DFT results

Zr4SnC2S (P-6m2) by DFT-r2SCAN -> electric field gradient (EFG) V$_{zz}$ at tin nuclei -31.9 ×10²¹ V/m², (V$_{xx}$ − V$_{yy}$)/V$_{zz}$ at the Sn site 0.00, electric field gradient (EFG) V$_{zz}$ at carbon nuclei 0.31 ×10²¹ V/m², (V$_{xx}$ − V$_{yy}$)/V$_{zz}$ at the C site 0.00, electric field gradient (EFG) V$_{zz}$ at sulfur nuclei 2.62 ×10²¹ V/m², (V$_{xx}$ − V$_{yy}$)/V$_{zz}$ at the S site 0.00
AcLiN$_{4}$Th$_{2}$ (Cmcm) by r2SCAN shifted to the HSE06 gap -> n$_{a}$(589 nm) 3.04, refractive index for 589 nm light polarised parallel to the b-axis 2.89, refractive index for 589 nm light polarised parallel to the c-axis 2.68
CoPRh (Pnma) by DFT-r2SCAN -> electric field gradient (EFG) V$_{zz}$ at cobalt nuclei -1.42 ×10²¹ V/m², (V$_{xx}$ − V$_{yy}$)/V$_{zz}$ at the Co site 0.31, magnitude of the Co quadrupole coupling constant 14.4 MHz, max. NQR freq. (Co) 3.05 MHz, electric field gradient (EFG) V$_{zz}$ at rhodium nuclei 3.30 ×10²¹ V/m², (V$_{xx}$ − V$_{yy}$)/V$_{zz}$ at the Rh site 0.66
La2Ir3Pd2B4 (Fmmm) by DFT-r2SCAN -> palladium 4d occupation number per atom 9.1, centroid of the occupied Pd 4d PDOS (E$_{F}$ = 0) -4.06 eV, boron 2p occupation number per atom 2.4, centroid of the occupied B 2p PDOS (E$_{F}$ = 0) -4.48 eV
In$_{3}$PdRh$_{2}$ (P$\bar{3}$m1) by DFT-r2SCAN -> mean Bader effective charge Q$_{B}$ of Rh -0.72 e, mean Bader effective charge Q$_{B}$ of Pd -0.57 e, mean Bader effective charge Q$_{B}$ of In 0.67 e
Rb3ZnF7 (P4/mbm) by DFT-r2SCAN -> closest Zn–F contact distance 1.87 Å, closest Rb–F contact distance 2.77 Å
Sn$_{6}$Ta$_{6}$Y (P6/mmm) by DFT-r2SCAN -> atomic volume 21 Å³/atom
C$_{4}$TiV$_{5}$ (C2/m) by DFT-r2SCAN -> density of states at the Fermi level 0.52 per eV per atom
Cu$_{2}$SSe$_{3}$SiZn (Cm) by DFT-r2SCAN -> mean Bader effective charge Q$_{B}$ of Cu 0.45 e, mean Bader effective charge Q$_{B}$ of Zn 0.87 e, mean Bader effective charge Q$_{B}$ of Si 2.22 e, mean Bader effective charge Q$_{B}$ of Se -0.95 e, mean Bader effective charge Q$_{B}$ of S -1.14 e
Ni2Rh2GeSi (Pmc21) by DFT-r2SCAN -> formation energy per atom -0.6 eV/atom
TaW (Imma) by DFT-r2SCAN -> elastic stiffness constant C$_{11}$ 395 GPa, elastic stiffness constant C$_{12}$ 202 GPa, elastic stiffness constant C$_{13}$ 173 GPa, elastic stiffness constant C$_{22}$ 381 GPa, elastic stiffness constant C$_{23}$ 200 GPa, elastic stiffness constant C$_{33}$ 370 GPa
C13H14N2O6 (P1) by r2SCAN+rVV10 -> valence-band separation E$_{v1}$ − E$_{v2}$ 0.61 eV